GGA-PBEsol gives an In-on-Sn substitution in Sn2OFBr in C2/m, No. 12 (1 out of 12) a length of lattice vector a of 5.636 angstrom, a lattice constant b of 12.31 angstrom, a cell length c of 5.669 angstrom, a mean distance between the dopant and its 4 nearest neighbours of 2.325 angstrom and a relative variation of the volume per atom of -0.375 %.